{"formula": "amorphous multicomponent oxide with In, Ga and Zn cations in a mole ratio of 2:1:2", "case": "Zn atom (bonded to 4 O; 3.45 Å from the defect) at interstitial H (charge -1; as H on metal; nearest metals Zn at 1.6 Å, In at 1.9 Å, Ga at 3.4 Å, Zn at 3.5 Å and Zn at 3.5 Å)", "xc": "r2SCAN", "remark": "such values missed their lab check; a learned potential made the glass; usually not the lowest form at this charge", "C_Q(⁶⁷Zn) [MHz]": 23.5, "quadrupole asymmetry parameter η": 0.86}
{"formula": "amorphous In-Ga-Zn oxide (In:Ga:Zn = 3:1:1)", "case": "Zn atom (bonded to 6 O at 2.00 to 2.39 Å), defect-free, quenched sample 8", "xc": "r2SCAN", "remark": "such values missed their lab check; a learned potential made the glass", "C_Q(⁶⁷Zn) [MHz]": -17.2, "quadrupole asymmetry parameter η": 0.57}
{"formula": "amorphous In-Zn mixed oxide with a molar In-to-Zn ratio of 1:2", "case": "Zn atom (bonded to 4 O; 2.36 Å from the defect) at an O vacancy holding one H (charge -1; as H on metal; the missing O was bonded to 2 In and 2 Zn; nearest metals Zn at 1.9 Å, In at 2.1 Å, Zn at 2.4 Å, In at 2.5 Å and Zn at 2.9 Å)", "xc": "HSE06 on r2SCAN geometries", "remark": "such values missed their lab check; a learned potential made the glass; it may ionize in a larger cell; metals trap two of the electrons, and in HSE06 such forms are almost never as stable as charge +1; includes a lasting rearrangement of the glass", "C_Q(⁶⁷Zn) [MHz]": 40.0}
{"formula": "amorphous Ga-Zn oxide (Ga:Zn = 1:2)", "case": "Zn atom (bonded to 5 O; 3.76 Å from the defect) at an O vacancy with one H 2.6 Å away (charge -1; as H on metal; the missing O was bonded to 4 Zn; the metals nearest to the vacant site are Zn at 1.5 Å, Zn at 1.6 Å, Zn at 1.8 Å, Zn at 2.1 Å and Zn at 3.5 Å)", "xc": "HSE06 on r2SCAN geometries", "remark": "such values missed their lab check; a learned potential made the glass; metals trap two of the electrons, and in HSE06 such forms are almost never as stable as charge +1", "C_Q(⁶⁷Zn) [MHz]": 17.8}
{"formula": "amorphous In-Zn mixed oxide with a molar In-to-Zn ratio of 1:5", "case": "Zn atom (with a share of the trapped electrons; neighbours O at 1.91, 1.96 and 2.37 Å; nearest metal Zn at 2.43 Å; 1.7 Å from the defect) at an O vacancy (charge 0; the missing O was bonded to 4 Zn; nearest metals Zn at 1.6 Å, Zn at 1.7 Å, Zn at 1.8 Å, Zn at 2.5 Å and In at 3.0 Å)", "xc": "r2SCAN", "remark": "such values missed their lab check; a learned potential made the glass; it may ionize in a larger cell", "C_Q(⁶⁷Zn) [MHz]": 32.6, "quadrupole asymmetry parameter η": 0.40}
{"formula": "amorphous Ga-Zn mixed oxide with a molar Ga-to-Zn ratio of 2:1", "case": "Zn atom (bonded to 4 O; 3.81 Å from the defect) (the higher in coupling of 2 such) at an O vacancy (charge 0; the missing O was bonded to 2 Ga and 1 Zn; nearest metals Ga at 1.4 Å, Ga at 1.7 Å, Zn at 2.1 Å, Ga at 3.5 Å and Ga at 3.8 Å)", "xc": "HSE06 on r2SCAN geometries", "remark": "such values missed their lab check; a learned potential made the glass", "C_Q(⁶⁷Zn) [MHz]": 46.7}
{"formula": "amorphous multicomponent oxide with In, Ga and Zn cations in a mole ratio of 3:2:1", "case": "Zn atom (bonded to 4 O and 1 H; to 4 O without the defect; 1.77 Å from the defect) at an O vacancy holding one H (charge -1; as H on metal; the missing O was bonded to 1 In, 1 Ga and 2 Zn; nearest metals Ga at 1.8 Å, Zn at 2.1 Å, In at 2.4 Å, Zn at 2.7 Å and Ga at 3.2 Å)", "xc": "HSE06 on r2SCAN geometries", "remark": "such values missed their lab check; a learned potential made the glass; it may ionize in a larger cell; metals trap two of the electrons, and in HSE06 such forms are almost never as stable as charge +1", "C_Q(⁶⁷Zn) [MHz]": -19.7}
{"formula": "amorphous multicomponent oxide with In, Ga and Zn cations in a mole ratio of 1:3:6", "case": "Zn atom (bonded to 4 O; 3.84 Å from the defect) at an O vacancy holding two H (charge +2; as one H on metal and a hydroxyl; the missing O was bonded to 3 In and 1 Zn; nearest metals In at 2.2 Å, In at 2.4 Å, Zn at 2.5 Å, In at 3.1 Å and In at 3.2 Å)", "xc": "r2SCAN", "remark": "such values missed their lab check; a learned potential made the glass", "C_Q(⁶⁷Zn) [MHz]": 20.5, "quadrupole asymmetry parameter η": 0.76}
{"formula": "amorphous multicomponent oxide with In, Ga and Zn cations in a mole ratio of 5:1:3", "case": "Zn atom (bonded to 3 O; to 4 O without the defect; 2.59 Å from the defect) at an O vacancy (charge 0; the missing O was bonded to 2 In, 1 Ga and 1 Zn; nearest metals In at 1.7 Å, In at 1.9 Å, Zn at 2.6 Å, Ga at 3.2 Å and Ga at 3.3 Å)", "xc": "r2SCAN", "remark": "such values missed their lab check; a learned potential made the glass", "C_Q(⁶⁷Zn) [MHz]": 56.9, "quadrupole asymmetry parameter η": 0.08}
{"formula": "amorphous In-Ga-Zn oxide (In:Ga:Zn = 1:1:2)", "case": "Zn atom (bonded to 4 O; 3.30 Å from the defect) at an O vacancy with one H 4.3 Å away (charge -1; as H on metal; the missing O was bonded to 2 In and 2 Zn; the metals nearest to the vacant site are In at 1.7 Å, Zn at 1.9 Å, Zn at 2.0 Å, Zn at 2.6 Å and Zn at 3.3 Å)", "xc": "LAK on r2SCAN geometries", "remark": "such values missed their lab check; a learned potential made the glass; it may ionize in a larger cell; metals trap two of the electrons, and in HSE06 such forms are almost never as stable as charge +1; includes a lasting rearrangement of the glass", "C_Q(⁶⁷Zn) [MHz]": -9.2}
{"formula": "amorphous In-Zn mixed oxide with a molar In-to-Zn ratio of 2:1", "case": "Zn atom (bonded to 4 O; 2.64 Å from the defect) at an O vacancy holding two H (charge 0; as two H on metals; the missing O was bonded to 1 In and 2 Zn; nearest metals Zn at 2.0 Å, In at 2.1 Å, Zn at 2.3 Å, In at 3.4 Å and In at 3.4 Å)", "xc": "LAK on r2SCAN geometries", "remark": "such values missed their lab check; a learned potential made the glass", "C_Q(⁶⁷Zn) [MHz]": 31.8}
{"formula": "amorphous In-Ga-Zn oxide (In:Ga:Zn = 5:1:6)", "case": "Zn atom (bonded to 4 O at 1.91 to 2.03 Å), defect-free, quenched sample 6", "xc": "r2SCAN", "remark": "such values missed their lab check; a learned potential made the glass", "C_Q(⁶⁷Zn) [MHz]": 30.2, "quadrupole asymmetry parameter η": 0.52}